First-principles data

| crystal | space group | theory | remark | elastic Debye temperature [K] |
|---|---|---|---|---|
| In3GaSb4 | Cm | PET-OMat-S (machine-learned potential) | - | 186.9 |
| TaV2Co6Ni3 intermetallic | R-3m, No. 166 | SevenNet-0 (machine-learned potential) | - | 373.8 |
| CuAu-ordered AlGaN2 | P-4m2 | revPBE | - | 708.8 |
| Ca6Ge2SO | C2/m, No. 12 | MACE-MPA-0 (machine-learned potential) | - | 305.9 |
| scandium aluminum indium oxide Sc2Al5InO12 | R3, No. 146 | MACE-MPA-0 (machine-learned potential) | - | 737.4 |
| TaNbN2 | C2 | PET-OMAD-S (machine-learned potential) | - | 606.5 |
| Ge4TeSe3 | R3m, No. 160 | r2SCAN meta-GGA | doubtful: it relaxed to a cell whose proportions differ from the given one's by over 8% | 218.9 |
| Si3GeN4O2 | P1, No. 1 | DFT (PBE) | - | 722.1 |